{"compound": "monoclinic CuCrWS₄", "space_group": "No. 10", "method": "DFT-r2SCAN", "net magnetic moment [μB per atom]": 0.21}
{"compound": "tetragonal TiVO₄", "space_group": "No. 113", "method": "DFT-PBE", "net magnetic moment [μB per atom]": 0.17}